{"compound": "Ta6CoSn2", "space_group": "P31m", "system": "neutral tantalum on the tin site, 27-atom cell, from the pure elements", "method": "r2SCAN+SOC", "remark": "doubtful: it includes the strain energy of another functional's geometry", "formation energy [eV]": 1.2}